Simulation summary

Calculations on K4Fe4(PO4)5 (Cc) with r2SCAN+U yield a volume of 13.7 Å³ per atom.

With r2SCAN+rVV10, we obtain for a neutral Te vacancy in BiSc3Te2 (Immm) a change of the net moment by a vacancy of 0.00 μB.